Compound; Symmetry; Case; Method; Remark; Result
hexagonal BaFeO3; -; -; PBEsol+SOC; -; "D(E) averaged from about 0.4 eV below to about 0.4 eV above E_F 0.250 states/eV per atom; highest spin moment of any atom 3.523 μ_B; magnitude of the largest atomic orbital magnetic moment 0.035 μ_B"
Cd4ZnSTe4; R3m; Sb substituting for Te (site 1 of 4), 1 in 16; HSE06 hybrid DFT; -; calculated energy gap between occupied and unoccupied states 0.000 eV
tetragonal Cd5Se3Te2; I-4m2; (100) surface plane, film thickness 8.8 Å; r2SCAN meta-GGA; -; E_vac − E_CBM 4.06 eV
orthorhombic CoNi4Al3 intermetallic; Cmmm; -; EAM (force field); doubtful: it relaxed to a cell whose proportions differ from the given one's by over 8%; bulk modulus K 186 GPa
RuP3; P-1; Te substituting for P (site 4 of 6), 1 in 36; r2SCAN meta-GGA; -; ΔE_sub 3.08 eV
Mg3Ag4Al; R-3m; neutral Ag vacancy (next to 6 Ag, 1 Al and 7 Mg), 32-atom cell; r2SCAN meta-GGA; -; largest displacement of a host atom 0.120 Å
orthorhombic CrRh5 intermetallic; Cmmm; (010) surface plane, film thickness 16.8 Å; r2SCAN+rVV10; doubtful: it includes the strain energy of another functional's geometry; γ_surf 2.85 J/m²
WMn2Si; Fm-3m; (110) surface, 8.1 Å film; HSE06 hybrid DFT; doubtful: it includes the strain energy of another functional's geometry; γ_surf 2.15 J/m²